Simulation summary

Compound; System; Method; Remark; Result
β-Si₃N₄ (10-10) with surface densities of 4.5 nm⁻² for NH₂ and 4.5 nm⁻² for NH; "Cl atom (in Cl3Hf; bonded to Hf) of the adsorbed product of the step N-H* + HfCl4 → N-HfCl3* + HCl, coverage 0.76 per nm²"; r2SCAN ΔSCF on r2SCAN+rVV10 geometries; "not checked against measurements; the product may have lower forms"; "Cl 2p3/2 XPS chemical shift referenced to the Cl atom bonded to Hf in the free HfCl₄ molecule -2.34 eV; initial-state contribution to the Cl 2p3/2 core-level shift relative to Cl bonded to Hf in gas-phase HfCl₄ -1.46 eV; Cl 2p3/2 final-state shift (screening part only) vs. Hf-bonded Cl in HfCl₄(g) -0.88 eV"
reduced-density amorphous InGaZnO₄ (ρ = 5.53 g cm⁻³); "In atom (with a share of the trapped electrons; neighbours O at 2.10, 2.15, 2.18, 2.47 and 2.50 Å; nearest metal Zn at 2.94 Å; 4.96 Å from the defect) at interstitial H (charge -1; as a hydroxyl; nearest metals Zn at 2.5 Å, Ga at 2.6 Å, In at 2.7 Å, Zn at 2.8 Å and Ga at 3.0 Å)"; HSE06 on r2SCAN geometries; "such values missed their lab check, which had only other elements; a learned potential made the glass; the structure isn't a minimum in HSE06; metals trap two of the electrons, and in HSE06 such forms are almost never as stable as charge +1; includes a lasting rearrangement of the glass"; "quadrupole coupling constant C_Q of ¹¹⁵In -181 MHz; ηQ 0.89"
ZrO₂ (monoclinic, P21/c); clamped to the polar phase's (101) plane at +2% biaxial strain, in its own lowest orientation; LDA; not checked against measurements; "shortest lattice parameter of the pseudocubic cell 4.993 Å; bpc (apc ≤ bpc ≤ cpc) 5.056 Å; pseudocubic long-axis length 5.117 Å"
reaction RuO(PhEt)* → RuO* + PhEt* on Ru(0001); PhEt: ethylbenzene; RPBE//rev-vdW-DF2; this method puts whole depositions too far uphill; ΔEr (each adsorbed species calculated separately) 0.01 eV